Computed values

* Pd2SbTe (P-6m2): r2SCAN magnetization M 0.00 μB per atom
* NaSe8Sn4 (P-3m1): r2SCAN+rVV10 magnetization M 0.00 μB per atom
* FNbO7Ta2 (Cmmm): r2SCAN magnetization M 0.00 μB per atom
* Bi4S7Si (P-3m1): HSE06+D3 magnetization M 0.00 μB per atom
* Al3Pm (P63/mmc): r2SCAN (remark: 4f moments left out) magnetization M 0.00 μB per atom
* Sr2ScTaO6 (P21/c): r2SCAN magnetization M 0.00 μB per atom
* As2Te3 (P21/c): r2SCAN+rVV10 magnetization M 0.00 μB per atom
* FeNi6 (R-3): r2SCAN magnetization M 1.03 μB per atom